{"compound": "BaNi4P2", "space_group": "R-3m", "method": "r2SCAN", "mean Bader basin volume (Ba) [Å³]": 25.7, "mean Bader basin volume (Ni) [Å³]": 11.4, "mean Bader basin volume (P) [Å³]": 17.6}
{"compound": "TaGd3O7", "space_group": "C222_1", "method": "r2SCAN", "mean Bader basin volume (Gd) [Å³]": 14.6, "mean Bader basin volume (Ta) [Å³]": 9.0, "mean Bader basin volume (O) [Å³]": 14.1}
{"compound": "CaSc2Ni3", "space_group": "P4/mmm", "method": "r2SCAN", "mean Bader basin volume (Ca) [Å³]": 14.0, "mean Bader basin volume (Sc) [Å³]": 10.8, "mean Bader basin volume (Ni) [Å³]": 21.9}
{"compound": "BiSr2F8", "space_group": "Immm", "method": "r2SCAN", "mean Bader basin volume (Sr) [Å³]": 16.2, "mean Bader basin volume (Bi) [Å³]": 13.8, "mean Bader basin volume (F) [Å³]": 13.4}
{"compound": "EuBr3·6H2O", "space_group": "P2/c", "method": "r2SCAN+rVV10", "mean Bader basin volume (Eu) [Å³]": 15.4, "mean Bader basin volume (O) [Å³]": 17.6, "mean Bader basin volume (H) [Å³]": 2.2, "mean Bader basin volume (Br) [Å³]": 40.1}
{"compound": "CdRb4Br6", "space_group": "R-3c", "method": "r2SCAN+rVV10", "mean Bader basin volume (Rb) [Å³]": 28.4, "mean Bader basin volume (Cd) [Å³]": 17.1, "mean Bader basin volume (Br) [Å³]": 41.0}
{"compound": "La3RuAg", "space_group": "P-1", "method": "r2SCAN", "mean Bader basin volume (La) [Å³]": 27.7, "mean Bader basin volume (Ru) [Å³]": 28.3, "mean Bader basin volume (Ag) [Å³]": 34.8}
{"compound": "Mn5O9F", "space_group": "P1", "method": "r2SCAN+U+rVV10", "mean Bader basin volume (Mn) [Å³]": 7.1, "mean Bader basin volume (O) [Å³]": 12.5, "mean Bader basin volume (F) [Å³]": 11.9}
{"compound": "Sn2Fe3S2", "space_group": "R-3m", "method": "r2SCAN", "mean Bader basin volume (Fe) [Å³]": 12.0, "mean Bader basin volume (Sn) [Å³]": 21.2, "mean Bader basin volume (S) [Å³]": 20.3}
{"compound": "WCaSr2O6", "space_group": "I4/m", "method": "r2SCAN", "mean Bader basin volume (Sr) [Å³]": 17.0, "mean Bader basin volume (Ca) [Å³]": 10.8, "mean Bader basin volume (W) [Å³]": 8.4, "mean Bader basin volume (O) [Å³]": 14.2}
{"compound": "Hg6Cs2S7", "space_group": "P4_2nm", "method": "r2SCAN+rVV10", "mean Bader basin volume (Cs) [Å³]": 35.3, "mean Bader basin volume (Hg) [Å³]": 25.2, "mean Bader basin volume (S) [Å³]": 26.8}
{"compound": "Pd2PtSb4", "space_group": "C2/m", "method": "r2SCAN", "mean Bader basin volume (Pd) [Å³]": 19.4, "mean Bader basin volume (Pt) [Å³]": 21.6, "mean Bader basin volume (Sb) [Å³]": 23.7}
{"compound": "NiSbO2Cl", "space_group": "P2_1/m", "method": "r2SCAN+U+rVV10", "mean Bader basin volume (Ni) [Å³]": 9.9, "mean Bader basin volume (Sb) [Å³]": 18.0, "mean Bader basin volume (O) [Å³]": 12.5, "mean Bader basin volume (Cl) [Å³]": 25.1}
{"compound": "Sr3LaRhO6", "space_group": "R-3c", "method": "r2SCAN", "mean Bader basin volume (Sr) [Å³]": 16.4, "mean Bader basin volume (La) [Å³]": 18.9, "mean Bader basin volume (Rh) [Å³]": 11.6, "mean Bader basin volume (O) [Å³]": 13.9}
{"compound": "C22H26CuF6N6O2Si", "space_group": "P-1", "method": "r2SCAN+rVV10", "mean Bader basin volume (N) [Å³]": 12.4, "mean Bader basin volume (H) [Å³]": 5.4, "mean Bader basin volume (Cu) [Å³]": 9.7, "mean Bader basin volume (Si) [Å³]": 2.3, "mean Bader basin volume (C) [Å³]": 10.2, "mean Bader basin volume (O) [Å³]": 15.9}
{"compound": "Li2GaBS4", "space_group": "I-4", "method": "r2SCAN", "mean Bader basin volume (Li) [Å³]": 3.7, "mean Bader basin volume (Ga) [Å³]": 12.5, "mean Bader basin volume (B) [Å³]": 3.8, "mean Bader basin volume (S) [Å³]": 28.9}
{"compound": "MoVTiO6", "space_group": "P4_2nm", "method": "r2SCAN+U", "mean Bader basin volume (Ti) [Å³]": 6.9, "mean Bader basin volume (V) [Å³]": 7.7, "mean Bader basin volume (Mo) [Å³]": 9.4, "mean Bader basin volume (O) [Å³]": 12.0}
{"compound": "Ru2ZnSi2", "space_group": "P4/mbm", "method": "r2SCAN", "mean Bader basin volume (Ru) [Å³]": 16.5, "mean Bader basin volume (Zn) [Å³]": 12.4, "mean Bader basin volume (Si) [Å³]": 11.2}
{"compound": "orthorhombic calcium metagermanate perovskite", "method": "r2SCAN", "mean Bader basin volume (Ca) [Å³]": 10.8, "mean Bader basin volume (Ge) [Å³]": 6.0, "mean Bader basin volume (O) [Å³]": 11.7}
{"compound": "In4SbS8", "space_group": "Cm", "method": "r2SCAN+rVV10", "mean Bader basin volume (In) [Å³]": 17.1, "mean Bader basin volume (Sb) [Å³]": 21.4, "mean Bader basin volume (S) [Å³]": 29.0}
{"compound": "ZnSiAs2 (zinc silicon arsenide)", "space_group": "R3m", "method": "r2SCAN", "mean Bader basin volume (Zn) [Å³]": 15.2, "mean Bader basin volume (Si) [Å³]": 16.0, "mean Bader basin volume (As) [Å³]": 27.9}
{"compound": "U(C2O4)2·2H2O", "space_group": "C2/c", "method": "r2SCAN+rVV10", "mean Bader basin volume (U) [Å³]": 15.6, "mean Bader basin volume (H) [Å³]": 1.8, "mean Bader basin volume (C) [Å³]": 5.1, "mean Bader basin volume (O) [Å³]": 15.4}
{"compound": "YCu3Zn2", "space_group": "P6/mmm", "method": "r2SCAN", "mean Bader basin volume (Y) [Å³]": 15.9, "mean Bader basin volume (Cu) [Å³]": 15.7, "mean Bader basin volume (Zn) [Å³]": 14.5}
{"compound": "La2P4O13 (lanthanum tetraphosphate)", "space_group": "C222_1", "method": "r2SCAN", "mean Bader basin volume (La) [Å³]": 19.0, "mean Bader basin volume (P) [Å³]": 2.9, "mean Bader basin volume (O) [Å³]": 17.8}